Calculated properties

ZrY₂N₃ in P3̄m1 was studied in r2SCAN, where its bulk modulus K equals 200 GPa.
Within r2SCAN+rVV10, B2 ThTe(111) on top of hexagonal WSe₂(0001) (remark: this method failed a lab check: work of separation) is found to have a separation work of 1.23 J/m^2.